DFT results

- freestanding (010)-oriented antipolar Pbca ZrO2 thin film with a thickness of 6 cation layers, reference cell for hkl: 10.1 × 5.3 × 5.1 Å, adsorbate loading per face: 2 H2O per 51 Å²: LDA on r²SCAN+rVV10 geometries (remark: the same calculation in r2SCAN+rVV10 missed its lab check; the bare film is only metastable) energy change from the bare film (per H2O taken up, negative if favorable) -2.375 eV
- a free-standing (111) film of 5 cation layers cut from non-polar orthorhombic (Pbcn) HfO2, indexed on a 4.9 × 5.7 × 5.2 Å cell, with 1 HF taken up on each face per 48 Å² cell: r²SCAN on r²SCAN+rVV10 geometries (remark: not checked against measurements; the bare film is only metastable; it may have no barrier to the lower form; only metastable) energy change from the bare film (per HF taken up, negative if favorable) -2.614 eV